Simulation summary

Calculations on K3InCl6 (P21/c) with r²SCAN+rVV10 yield a B/G ratio of 2.18, a longitudinal speed of sound of 3.60 km s⁻¹, a transverse wave speed cT of 1.92 km s⁻¹, a Debye velocity of 2.15 km s⁻¹, a Debye temperature (ΘD) of 211 K and a minimum lattice thermal conductivity of 0.45 W/mK.
Calculations on Ag1 Ba1 F6 (P-1) with r2SCAN yield a shear modulus μ of 22.0 GPa, a Young's modulus (Y) of 56.2 GPa, a Poisson ratio (ν) of 0.28, a theoretical density of 5.17 g/cm3, a K of 40.9 GPa and a universal anisotropy factor AU of 1.4.
With r2SCAN, we obtain for Ga1 Mg2 Zn2 (Immm) an imaginary dielectric function ε2 (interband only) at 0.5 eV of 31, an imaginary dielectric function ε2 (interband only) at 0.75 eV of 31, an imaginary dielectric function ε2 (interband only) at 1 eV of 56, an imaginary dielectric function ε2 (interband only) at 1.25 eV of 32, an imaginary dielectric function ε2 (interband only) at 1.5 eV of 36 and an imaginary dielectric function ε2 (interband only) at 2 eV of 37.
Calculations on lautarite Ca(IO3)2 (P21/c) with HSE06 yield a computed Eg of 5.10 eV.
With r²SCAN+rVV10, we obtain for Al(C4O4)(OH)·3H2O (P-1) a stiffness coefficient c24 of -4.4 GPa, a stiffness coefficient c25 of -0.7 GPa, a stiffness coefficient c26 of 12.0 GPa, a stiffness coefficient c34 of -15.9 GPa, a stiffness coefficient c35 of -3.8 GPa and a stiffness coefficient c36 of 1.1 GPa.
Calculations on Cs1 S2 Yb1 (R-3m) with r²SCAN+rVV10 yield a reflectivity at 450 nm of 19 %, a reflectivity at 550 nm of 14 %, a reflectivity at 633 nm of 13 % and a reflectivity at 650 nm of 14 %.
Calculations on Ba1 Cu2 S2 (P-3m1) with r2SCAN yield an average QTAIM charge of Ba of 1.34 e, an average QTAIM charge of Cu of 0.47 e and an average QTAIM charge of S of -1.14 e.
With r2SCAN, we obtain for YNiPd (Imma) a lightness (L*) of 83, a CIE a* of 1, a CIELAB yellow-blue coordinate b* of 5 and a chroma in the CIE L*a*b* colour space of 5.